Ba3(CN2)2 in P-3m1 was studied in r²SCAN+rVV10, where its magnetic moment equals 0.00 μB per atom. triclinic Cl6Na3Sc in P1 was studied in r²SCAN+rVV10, where its density equals 2.22 g/cm³, its energy above competing phases equals 29 meV/atom and its cohesive energy equals 3.82 eV/atom. triclinic GdO28Sn2TaV8 in P-1 was studied in r2SCAN meta-GGA, where its volume equals 16.7 Å³ per atom. a (010)-oriented monoclinic Ag2CdGeS4 surface in Pc was studied in r²SCAN+rVV10, where its surface energy equals 0.39 J/m². Within r²SCAN+U, triclinic CoO12Rb2Te3 in P-1 is found to have an energy to give off O2 of 1.14 eV per molecule and a mass that the first step gives off as O2 of 2.7 %. Within r²SCAN+rVV10, rhombohedral Ga2GeSe2Si in R3m is found to have a density of 4.67 g/cm³, an energy above competing phases of 7 meV/atom and a cohesive energy of 3.84 eV/atom. Within r²SCAN+rVV10, rhombohedral Ge2P2S6 in R-3 is found to have a volume of 22.1 Å³ per atom. orthorhombic B3CoKO6 in C2221 was studied in r2SCAN meta-GGA, where its largest atomic moment equals 2.39 μB, its magnetisation equals 0.00 T and its lead of parallel spins over the best other order equals -19 meV per magnetic atom. triclinic Ge15IrO48PSn7 in P1 was studied in r²SCANh, where its energy above competing phases equals 91 meV/atom. tetragonal Cu2O4V in I41/amd was studied in r2SCAN meta-GGA, where its shear modulus equals 35 GPa and its Young's modulus equals 92 GPa. Within r²SCANh, orthorhombic BaNb2O6 (barium metaniobate) in Pbam is found to have a magnetic moment of 0.00 μB per atom. Within an optimally tuned hybrid (PBE-based, with a spin-orbit correction), tetragonal CuGaTe4Zn2 in I-4 is found to have a calculated excess of the least direct gap over the band gap, by the optimally tuned hybrid of 0.00 eV. Within r2SCAN meta-GGA, trigonal CsHf6N9Sr in P312 is found to have a magnetic moment of 0.00 μB per atom. Within r2SCAN meta-GGA, trigonal Al2Cd2Hf8N5 in P-3m1 is found to have a mean surface energy of the equilibrium shape of 1.16 J/m², a share of the equilibrium shape on its main form of face of 49 %, a flatness of the equilibrium shape of 1.93, an elongation of the equilibrium shape of 1, a sphericity of the equilibrium shape of 0.80 and a formation energy of a 5 nm particle of -1.055 eV per atom. Within r2SCAN meta-GGA, the (210) surface plane of tetragonal KNaNb2O6 (sodium potassium niobate) in P4mm is found to have a surface energy of 1.04 J/m². Within r2SCAN meta-GGA, the (10-12) surface of Y5Ge3C in P63/mcm is found to have a work function of 3.33 eV. orthorhombic AsGeInSi in I212121 was studied in an optimally tuned hybrid (PBE-based), where its tuned share of exact exchange at short range equals 26.1 % and its spread of the Wannier function that it's tuned on equals 2.77 Å². Within r2SCAN meta-GGA, cubic RbTaO3 (rubidium tantalate) in Pm-3m (remark: with most of the surface rearranged) is found to have a mean surface energy of the equilibrium shape of 0.75 J/m², a share of the equilibrium shape on its main form of face of 65 %, a flatness of the equilibrium shape of 1, an elongation of the equilibrium shape of 1, a sphericity of the equilibrium shape of 0.97 and a formation energy of a 5 nm particle of -2.755 eV per atom. LiNbO3-type PbZnO3 in R3c was studied in HSE06 hybrid DFT, where its calculated band gap equals 1.32 eV. Within r²SCAN+rVV10, orthorhombic AlBe2SbTe2 in Imm2 is found to have a volume of 24.6 Å³ per atom. Within r²SCAN+rVV10, the (10-17) surface of KCuIn2S4 in R3m (remark: may be polar) is found to have a surface energy of 0.44 J/m². Within r2SCAN meta-GGA, cubic MnOs2Si in Fm-3m is found to have a volume of 12.9 Å³ per atom. Within r2SCAN meta-GGA, orthorhombic Al3FeRu2 in Cmmm is found to have a density of 7.12 g/cm³, an energy above competing phases of 34 meV/atom, a cohesive energy of 5.28 eV/atom and a states at Fermi level of 0.30 per eV per atom. Within r2SCAN meta-GGA, orthorhombic Au5Ca6Sb in Immm is found to have a density of 7.64 g/cm³, an energy above competing phases of 53 meV/atom, a cohesive energy of 3.55 eV/atom and a states at Fermi level of 0.44 per eV per atom.